According to DFT (r2SCAN), monoclinic Pd6Ag3Sb (C2/m, monoclinic) has a heat of formation of -0.21 eV per atom.